| compound | system | functional | remark | result |
|---|---|---|---|---|
| CO2 adsorbed on amorphous HfO2 with 6.7 F per nm² | coverage 0.84 per nm², intact | ωB97M-V//r2SCAN+rVV10 | not checked against measurements; one small patch, and a learned potential made the glass; the surface is metastable, as it has a lower form; a bond of the surface opens | E_slab+ads − E_slab − E_ads,free -0.59 eV |
| N2H4* on Rh(211) at an EtCp precoverage of 1.7 nm⁻² | periodic surface cell of 1.78 square nanometres | r2SCAN+rVV10//rev-vdW-DF2 | the same calculation in rev-vdW-DF2 missed its lab check on clean surfaces; the slab's lower magnetic state isn't used | chemisorption or physisorption energy (negative if bound) -1.63 eV |
| Mo(C6H6)2 on Mo/N-terminated β-Mo2N(001) | - | RPBE//rev-vdW-DF2 | the same calculation in rev-vdW-DF2 missed its lab check; an adsorbed state has a lower form, perhaps behind a barrier | chemisorption or physisorption energy (negative if bound) 0.29 eV |
| MoI4 on Si-terminated tetragonal MoSi2(112) with 4.0 N(CH3)2 nm⁻² preadsorbed | periodic surface cell of 1.24 square nanometres | rev-vdW-DF2 | this method missed its lab check on clean surfaces; it may split as it lands | chemisorption or physisorption energy (negative if bound) -0.60 eV |
| SiH3CH3 on Si-terminated CoSi2(111) with a preadsorbed CO density of 3.6 × 10¹⁴ cm⁻² | periodic surface cell of 1.12 square nanometres | r2SCAN+rVV10//rev-vdW-DF2 | the same calculation in rev-vdW-DF2 missed its lab check on clean surfaces | chemisorption or physisorption energy (negative if bound) -0.36 eV; coverage-induced change in adsorption energy from the clean surface (positive if weaker) -0.08 eV |
| Hacac(enol)/clean TiC(100) adsorption system | 0.82 intact molecules per nm² | r2SCAN+rVV10 | this method missed its lab check; a bond of the surface opens | E_slab+ads − E_slab − E_ads,free -1.15 eV |
| Al-precovered Ir(111) (11.6 Al per nm²) with adsorbed IrCl3 | periodic surface cell of 1.03 square nanometres | optB88-vdW//rev-vdW-DF2 | the same calculation in rev-vdW-DF2 missed its lab check on clean surfaces; an adsorbed state may be short-lived; it may split as it lands; the search may have missed a lower arrangement of the layer | chemisorption or physisorption energy (negative if bound) -5.94 eV |
| Si2Cl6* on Si-terminated C54-TiSi2(111) precovered by I* at 5.1 nm⁻² | periodic surface cell of 1.36 square nanometres | RPBE//rev-vdW-DF2 | the same calculation in rev-vdW-DF2 missed its lab check on clean surfaces | chemisorption or physisorption energy (negative if bound) 0.45 eV; coverage-induced change in adsorption energy from the clean surface (positive if weaker) 0.07 eV |
| Si2Cl6 on the Si-terminated (110) surface of Mo3Si precovered with 14.8 F/nm² | periodic surface cell of 1.35 square nanometres | rev-vdW-DF2 | this method missed its lab check on clean surfaces; the surface itself rearranges; the layer rearranges into a lower form than its reference; may include a further rebuilding of the surface | chemisorption or physisorption energy (negative if bound) -0.40 eV |
| SrO-terminated tetragonal SrTiO3(001), hydroxylated with 3.3 two-Sr-bridging OH and 3.3 lattice OH per nm², with MoO2Cl2 adsorbed | 0.83 intact molecules per nm² | HSE06-D3//r2SCAN+rVV10 | not checked against measurements; the real surface's reconstruction is left out; the surface is metastable, as it has a lower form; at best metastable, as a reacted form is lower in r2SCAN+rVV10 | E_slab+ads − E_slab − E_ads,free -3.45 eV |
| H2 adsorbate on the silicon-terminated (111) face of NiSi2 already covered by 15.6 additional silicon atoms per square nanometer | periodic surface cell of 1.15 square nanometres | r2SCAN+rVV10//rev-vdW-DF2 | the same calculation in rev-vdW-DF2 missed its lab check on clean surfaces | chemisorption or physisorption energy (negative if bound) -0.03 eV; coverage-induced change in adsorption energy from the clean surface (positive if weaker) 0.01 eV |
| F2 adsorbed on fluorinated bixbyite In2O3(111) with 3.4 bridging F per nm² | 0.56 intact molecules per nm² | HSE06-D3//r2SCAN+rVV10 | not checked against measurements; at best metastable, as a reacted form is lower in r2SCAN+rVV10 | E_slab+ads − E_slab − E_ads,free 0.15 eV |
| Br-precovered Mo(321) (6.3 Br per nm²) with adsorbed Si2H6 | periodic surface cell of 1.11 square nanometres | RPBE//rev-vdW-DF2 | the same calculation in rev-vdW-DF2 missed its lab check on clean surfaces; an adsorbed state may be short-lived; it may split as it lands | chemisorption or physisorption energy (negative if bound) 0.28 eV; coverage-induced change in adsorption energy from the clean surface (positive if weaker) 2.14 eV |
| Si3H8 adsorbed on Ru/Si-terminated CsCl-type RuSi(110) precovered with 3.1 PF3 per nm² | periodic surface cell of 0.97 square nanometres | r2SCAN+rVV10//rev-vdW-DF2 | the same calculation in rev-vdW-DF2 missed its lab check on clean surfaces; an adsorbate has partly split; it may split as it lands | chemisorption or physisorption energy (negative if bound) -2.61 eV; coverage-induced change in adsorption energy from the clean surface (positive if weaker) 1.62 eV |
| Al(CH3)2Cl adsorbed on the Al/Ni-terminated (110) surface of NiAl at an acetylacetonate precoverage of 2.4 nm⁻² | 1.64 nm² cell, acac: acetylacetonate | RPBE//rev-vdW-DF2 | the same calculation in rev-vdW-DF2 missed its lab check on clean surfaces | chemisorption or physisorption energy (negative if bound) 0.58 eV |
| Ru(C2H5)Cp(CO)2 adsorbed on Ru(10-15) precovered with 8.9 O per nm² | periodic surface cell of 1.69 square nanometres | rev-vdW-DF2 | this method missed its lab check on clean surfaces; the layer rearranges into a higher form than its reference, and a lower one may exist; the layer has a lower arrangement that the search missed; the search may have missed a lower arrangement of the layer | chemisorption or physisorption energy (negative if bound) -1.95 eV |
| AlCl3/I-covered γ-TiAl(110) (Al-terminated, 6.6 I/nm²) | periodic surface cell of 1.37 square nanometres | rev-vdW-DF2 | this method missed its lab check on clean surfaces; the surface itself rearranges; may include a further rebuilding of the surface | chemisorption or physisorption energy (negative if bound) -0.80 eV |
| HBr/β-Si3N4(10-10) (clean surface) | 0.76 intact molecules per nm² | RPBE-D3//r2SCAN+rVV10 | not checked against measurements; at best metastable, as a reacted form is lower in r2SCAN+rVV10 | E_slab+ads − E_slab − E_ads,free -0.65 eV |
| cyclo[CH2CH2CH2CH2CH2CH2CHCH] adsorbed on Al/Cu-terminated θ-CuAl2(101) | - | optB88-vdW//rev-vdW-DF2 | the same calculation in rev-vdW-DF2 missed its lab check | chemisorption or physisorption energy (negative if bound) -0.78 eV; formation energy w.r.t. CH4(g) + H2(g) 6.05 eV |
| RuCp2 adsorbed on bare 4H-SiC(11-20) | 0.93 intact molecules per nm² | HSE06-D3//r2SCAN+rVV10 | the same calculation in r2SCAN+rVV10 missed its lab check; partly dissociated, with a bond stretched by over 18% | E_slab+ads − E_slab − E_ads,free -3.44 eV |
| BCl3 on TiN(111) covered by a full layer of F at the positions the next N atoms would take | 1.08 intact molecules per nm² | vdW-DF2 | not checked against measurements; an idealized termination | E_slab+ads − E_slab − E_ads,free -0.34 eV |
| ZnEt2 adsorbed on hydroxylated rutile SnO2(110), with 4.7 terminal OH and 4.7 bridging OH per nm² | coverage 0.78 per nm², intact | rev-vdW-DF2//r2SCAN+rVV10 | not checked against measurements; the gap nearly closes, so it's sensitive to the cell and method; depends on the slab's thickness; at best metastable, as a reacted form is lower in r2SCAN+rVV10 | E_slab+ads − E_slab − E_ads,free -0.50 eV |
| SiCl3CH3 on (010)-oriented NiSi with a mixed Ni/Si terminating layer (crystal axes chosen so that b < a < c) | - | RPBE//rev-vdW-DF2 | the same calculation in rev-vdW-DF2 missed its lab check | chemisorption or physisorption energy (negative if bound) 0.30 eV; E_form using CH4, SiH4, HCl and H2 gases as references -1.66 eV |
| adsorbed Br atom on the Si-terminated TaSi2(10-12) surface precovered with 3.9 Cl atoms/nm² | periodic surface cell of 1.53 square nanometres | optB88-vdW//rev-vdW-DF2 | the same calculation in rev-vdW-DF2 missed its lab check on clean surfaces | chemisorption or physisorption energy (negative if bound) -3.06 eV; coverage-induced change in adsorption energy from the clean surface (positive if weaker) 0.05 eV |